Simulation summary

Formula	Symmetry	Case	Method	Remark	Surface energy σ [J m⁻²]	observed
Ta2CSe	Imm2	(010) surface, 8.1 Å film	GGA-PBEsol	-	2.31	-
ordered W0.8Mo0.2	No. 69	(010) face, t_film = 6.7 Å	optB88-vdW	doubtful: it includes the strain energy of another functional's geometry	3.49	-
Mg1 O1	No. 225	(001) face, t_film = 6.3 Å	r2SCAN meta-GGA	-	1.10	surface energy 1.15 J/m² (rock-salt, (001) face)
nickeline (NiAs)	-	(11-20) face, t_film = 9.1 Å	GGA-PBE	-	0.89	-
Nb1 S1	No. 187	(11-20) face, t_film = 4.9 Å	r2SCAN meta-GGA	-	1.04	-
Ag1 Co2 Cu4	No. 12	(100) face, t_film = 15.8 Å	r2SCAN meta-GGA	doubtful: it includes the strain energy of another functional's geometry	1.95	-
cubic ZrC	-	(001) face, t_film = 11.8 Å	r2SCAN meta-GGA	doubtful: it includes the strain energy of another functional's geometry	1.72	ZrC (Fm-3m): mean surface energy 0.9 J/m²
Bi1 Mn1	No. 194	(11-20) face, t_film = 4.2 Å	DFT-LDA	doubtful: it includes the strain energy of another functional's geometry	0.85	-
Ni5 Pt1	No. 65	(100) face, t_film = 5.4 Å	SevenNet-l3i5 (machine-learned potential)	-	2.23	-
Ag1 Mg1 Sb1	No. 216	(110) face, t_film = 6.9 Å	GGA-PBEsol	-	0.76	-
Al2 Co1 Ni1	No. 25	(110) face, t_film = 6.5 Å	GGA-PBE	-	1.34	-
C1 Si3	No. 156	(11-20) face, t_film = 3.4 Å	r²SCAN+D4	doubtful: it includes the strain energy of another functional's geometry	0.73	-
C1 N1 Ta1 Zr1	No. 160	(11-20) face, t_film = 9.6 Å	GGA-PBE	-	2.71	-
Al2 O3	No. 160	(11-20) face, t_film = 7.6 Å	MACE-MPA-0 (machine-learned potential)	-	1.42	Al2 O3 (phase not stated): mean surface energy 0.905 J/m² (polycrystal)
As1 Fe1 Na1	No. 129	(100) face, t_film = 7.9 Å	r2SCAN meta-GGA	doubtful: it includes the strain energy of another functional's geometry	1.16	-
HfWN2	P-6m2	(11-20) surface, 8.8 Å film	r2SCAN meta-GGA	doubtful: it includes the strain energy of another functional's geometry	2.62	-